Calculated properties

When CsUCuSe3 (Cmcm) (+0.5% biaxial strain in the (100) plane) is calculated with GGA-PBEsol, the mean density of states in a window of roughly ±0.4 eV centred on E_F is 1.005 states/eV per atom, the electron spin polarization in an energy window around E_F is 98.40 %, the maximum local spin moment is 1.885 μ_B, the strain energy E_s is 0.309 meV atom⁻¹ and the average in-plane stress (σ_xx + σ_yy)/2 (tensile > 0) is 0.381 GPa.

When K2AgAuSe2 (C2/m) is calculated with r²SCAN, the transverse acoustic velocity v_T in polycrystalline form is 1.311 km/s and the Θ_D (elastic) is 141.0 K.

We ran PET-OMAD-S (machine-learned potential) on tetragonal AuCuGe2La (I-4m2) and found that its atomic volume is 19.0 Å³ per atom.

We ran r2SCAN+rVV10 on trigonal S8SnTiZr2 (P-3m1) and found that its formation energy from the elements is -1.45 eV atom⁻¹.

We ran HSE on NiAs-type aluminum arsenide (P63/mmc) (+2% (0001) biaxial strain, out-of-plane dimension fixed) and found that its calculated band gap E_g is 0.00 eV. Experimentally, unstrained AlAs (F-43m) has a band gap of 2.16 eV (298 K).

When tetragonal Al2CoNi (P4/mmm) is calculated with SevenNet-l3i5 (machine-learned potential), the formation energy from the elements is -0.67 eV atom⁻¹.

We ran rMGGAC on 4H-silicon carbide ([1-100], [0001] shear strain component = +2.4%) and found that its calculated band gap E_g is 2.79 eV. In the lab, unstrained SiC (4H, P63mc) shows a band gap of 3.2 eV (indirect).

When trigonal Mo3Se2Te6Ti (P3m1) (under biaxial strain of -0.5% in the (0001) plane) is calculated with r²SCAN, the mean density of states in a window of roughly ±0.4 eV centred on E_F is 0.261 states/eV per atom.